First-principles data

We ran PBE0+SOC on Fr3HCl2 [P-3m1] and found that its atomic volume is 43 Å³ per atom.

When MgPb3Sn2Te6 (magnesium lead tin telluride) [C2/m] is calculated with PET-OMAD-S (machine-learned potential) (remark: without LO-TO splitting), the highest optical phonon frequency at Γ is 170 cm⁻¹.

When Ge9C [R3m] (under uniaxial strain of +0.8% in the [0001] direction) is calculated with r²SCAN, the mean strain normal to the load axis is -0.131 %.

We ran Stillinger-Weber (force field) on ordered Cd0.75Hg0.25S [P-43m] and found that its mixing energy relative to CdS and HgS in the F-43m structure is 0.048 meV/atom.